First-principles data

TM predicts that CsGeClBr2 [P4mm, no. 99] has a me* of 0.12 m0.

mBJ gives Cs3Rb3TeSe5 [P31m] (1 + 1 superlattice) (remark: doubtful) a me* of 0.43 m0.

hybrid DFT (HSE06) gives SnSeS [I212121, no. 24] (1 + 1 superlattice) a me* of 0.34 m0.

PBEsol+D3(BJ) predicts that CdSiN2 [I-42d, no. 122] has a me* of 0.31 m0.

DFT (r2SCAN) gives Mg3ZnSeSTe2 [Pm] (2 + 2 superlattice) a me* of 0.24 m0.

DFT (r2SCAN) predicts that CdSiAsP [I212121, no. 24] (1 + 1 superlattice) has a me* of 0.29 m0.

DFT (r2SCAN) gives GaAuS2 [I-42d, no. 122] a me* of 0.08 m0.

optPBE-vdW gives ordered MgGe0.5Si0.5N2 [I-4, no. 82] a me* of 0.30 m0.

DFT (r2SCAN) predicts that aluminum telluride [I41md, no. 109] has a me* of 0.40 m0.

DFT (LDA) gives ordered MgSi0.5Ge0.5O3 [Amm2, no. 38] (2 + 2 superlattice) a me* of 0.40 m0.

WC predicts that SrNa2SeS [P-3m1, no. 164] (2 + 2 superlattice) has a me* of 0.24 m0.

DFT (r2SCAN) gives Pb3SnSe2Te2 [Cm] (remark: doubtful) a me* of 0.22 m0.

DFT-PBEsol predicts that Y4C2SeS [R3m] (1 + 1 superlattice) (remark: doubtful: the gap is so narrow that the bands may be inverted) has a me* of 0.16 m0.

DFT (r2SCAN) predicts that RbAgCdSe2 [I-4m2] has a me* of 0.18 m0.

DFT (r2SCAN) gives CdAgScP2 [P3m1, no. 156] a me* of 0.60 m0.

TM predicts that zinc blende ZnS [F-43m, no. 216] has a me* of 0.18 m0. Experiment gives it an electron mass of 0.34 m_e (cubic).